According to r2SCAN+rVV10, CaSnN2 in I-42d, tetragonal has a formation energy of -0.62 eV per atom. At the DFT (r2SCAN) level, TiMo2Mn2Ru4Zn2Sb in I4/mmm, tetragonal shows a formation energy of -0.16 eV per atom. According to DFT (r2SCAN), FeGeO3(OH) in Cc has a formation energy of -1.55 eV per atom. According to r2SCAN+U, CuNiRu2O6 in P-1, triclinic has a formation energy of -1.02 eV per atom. According to DFT (r2SCAN), BN in Amm2, orthorhombic has a formation energy of -1.28 eV per atom. Experimentally, BN (phase not stated) has a formation enthalpy of -254.4 kJ/mol, or -1.318 eV/atom (298 K). At the DFT (r2SCAN) level, V3B4 in Immm, orthorhombic shows a formation energy of -0.88 eV per atom. Experimentally, it has a formation enthalpy of -0.72047 eV/atom (298 K). At the r2SCAN+rVV10 level, LaMg2MnGaP4 in Pnma, orthorhombic shows a formation energy of -0.84 eV per atom. According to r2SCAN+U, monoclinic CuO in C2/c has a formation energy of -0.80 eV per atom. Experimentally, it has a formation enthalpy of -157.3 kJ/mol (monoclinic).